Q: What does PBEsol give for neutral hafnium on the titanium site (Hf_Ti) in trigonal HfTi2MoN4 (No. 164) (32 atoms per supercell, pure elements as reference)?
A: The defect formation enthalpy ΔH_f is 0.54 eV.

Task: estimate the MS0 result for trigonal HgGeSe (No. 156) (remark: doubtful: it includes the strain energy of another functional's geometry).
Answer: ΔE_f -0.06 eV/atom